DFT results

FeCoNi (space group Amm2, orthorhombic), +1.5% (001) biaxial strain by DFT (PBEsol) → lattice parameter along the a axis 4.104 Å, cell length b 2.487 Å, cell length c 12.71 Å, density 8.877 g/cm3, mean NN distance 2.448 Å, d_min(Ni–first shell) 2.440 Å
GaAl6P7 (space group Cm, monoclinic) by PBE0 → calculated band gap 2.9 eV
MoRu2Al (space group Fm-3m, cubic) by DFT (PBEsol) → lattice parameter along the a axis 6.055 Å, density 9.724 g/cm3, mean NN distance 2.622 Å
L12 Pt3Zn by DFT (PBEsol) → Hill-averaged Poisson ratio 0.350, longitudinal sound velocity vl (polycrystalline) 4.390 km s⁻¹, polycrystalline shear wave velocity 2.111 km s⁻¹, Debye temperature ΘD from the average sound velocity 289.4 K
IrMn (space group P4/mmm, tetragonal), uniaxial strain ∥ [110]: +3%, transverse dimensions constant by DFT (LDA) → DOS within ~0.2 eV of EF 1.155 states/eV per atom, mean Fermi velocity ⟨vF⟩ 4.396 10⁵ m/s, spin polarization near EF 5.04 %, uniaxial normal stress (compression negative) 15.29 GPa
α-tantalum hemicarbide by AM05 (remark: doubtful: it includes the strain energy of another functional's geometry) → heat of formation -0.7 eV atom⁻¹ [experiment: formation enthalpy -47.2 kcal/mol, or -0.682 eV/atom (298 K)]
Al3As2Sb (space group P3m1, trigonal) by DFT (PBEsol) → volume 25 Å^3/atom
Al2SeS (space group P-3m1) by PBE+D3(BJ) → G_Hill 19.59 GPa, Hill-averaged Young's modulus 48.96 GPa, single-crystal elastic constant C11 101.4 GPa, single-crystal elastic constant C12 26.94 GPa, single-crystal elastic constant C13 9.76 GPa
PtAu (space group R-3m, rhombohedral) by PET-OMAD-S (machine-learned potential) → single-crystal elastic constant C44 19.04 GPa, Hill-averaged Poisson ratio 0.417, longitudinal sound velocity vl (polycrystalline) 3.630 km s⁻¹, polycrystalline shear wave velocity 1.373 km s⁻¹, Debye temperature ΘD from the average sound velocity 184.4 K
HfCl4 (space group P2/c), +0.5% uniaxial strain along [001] by DFT (LDA) (remark: doubtful: the differences between the cells may be largely numerical noise or rounding) → mh* (harmonic average over directions) 1.587 m₀
TaNb2B2 (space group P4/mbm, tetragonal) by WC → DOS within ~0.2 eV of EF 0.274 states/eV per atom
Cs2NaBiI6 (space group Fm-3m), +1.5% biaxial strain in the (111) plane, other dimensions held by DFT (PBE) (remark: doubtful) → mh* (harmonic average over directions) 1.119 m₀
TiCl2 (titanium dichloride), 2D sheet, with the lattice vectors of TiS2 by DFT (PBE) → work function 4.0 eV
In2GaAlSbAs3 (space group Pmm2), +1% uniaxial strain along [010] by hybrid DFT (HSE06) → calculated band gap 0.9 eV
RuCoNi2Si8 (space group P4mm, tetragonal), -1.5% (100) biaxial strain by DFT (PBEsol) → cell length c 10.86 Å, density 5.325 g/cm3, mean NN distance 2.302 Å, d_min(Co–first shell) 2.252 Å, longest Co–neighbour distance in the first coordination sphere 2.332 Å, perpendicular strain ε⊥ along the (100) normal 1.425 %
BaSrTi2O6 (BST50) (space group P4mm, tetragonal), -0.8% [110] uniaxial strain by revPBE → conduction-band effective mass 0.59 m₀